First-principles data

Bi2GeTe4 (R-3m, #166) by rev-vdW-DF2 -> formation energy from the elements -0.18 eV atom⁻¹; vs expt.: formation enthalpy -114 kJ/mol, or -0.169 eV/atom
ordered WS1.75Se0.25 (P3m1, #156), iron dopant on a tungsten site (site 1 of 4), site fraction 1/16 by HSEsol -> net spin magnetic moment per cell 2 Bohr magnetons, max. atomic spin moment m_s 2.915 Bohr magnetons